DFT results

According to LDA, a CoNiB2(010) slab [Amm2, orthorhombic] (film thickness 4.4 Å) (remark: doubtful: it includes the strain energy of another functional's geometry) has a surface energy of 3.5 J/m2.
According to CHGNet 0.3.0 (machine-learned potential), an alpha-quartz SiO2(0001) slab [P3221, trigonal] (film thickness 5.5 Å) has a surface energy of 2.2 J/m2. In experiments on SiO2 (quartz, P3121), the mean surface energy is 0.78 J/m² (powder).
At the SevenNet-0 (machine-learned potential) level, a PbF2(111) slab [Fm-3m, cubic] (film thickness 6.9 Å) shows a surface energy of 0.2 J/m2.
According to LDA, the (010) surface of Cd5Se2Te3 [Cm] (9.1 Å film) (remark: doubtful: it includes the strain energy of another functional's geometry) has a surface energy of 0.3 J/m2.
According to PBE, a Ta2NbN3(10-10) slab [P-62c, hexagonal] (film thickness 4.5 Å) has a surface energy of 3.1 J/m2.
According to PBEsol, the (11-20) surface of CoNiCu [P3m1] (3.7 Å film) has a surface energy of 2.5 J/m2.
According to PBE, a HfZrTi2N4(11-20) slab [R-3m, rhombohedral] (film thickness 7.8 Å) has a surface energy of 2.6 J/m2.
According to MACE-MPA-0 (machine-learned potential), a NbW2Mo2(010) slab [Fmmm, orthorhombic] (film thickness 9.0 Å) has a surface energy of 2.9 J/m2.
According to MACE-MPA-0 (machine-learned potential), the (100) surface of CuMgS2 [C2/m] (6.7 Å film) has a surface energy of 0.2 J/m2.
At the r²SCAN level, a CdBe4S3Se2(11-20) slab [R3m, rhombohedral] (film thickness 3.6 Å) shows a surface energy of 0.3 J/m2.
At the MACE-MPA-0 (machine-learned potential) level, the (100) surface of Ga5P4Sb [Imm2] (6.0 Å film) shows a surface energy of 0.6 J/m2.
According to optB88-vdW, an In(10-10) slab [P63/mmc, hexagonal] (film thickness 11.4 Å) (remark: doubtful: it includes the strain energy of another functional's geometry) has a surface energy of 0.4 J/m2. When In (I4/mmm) is measured, the mean surface energy is 0.63 J/m² (generally measured just below the melting point).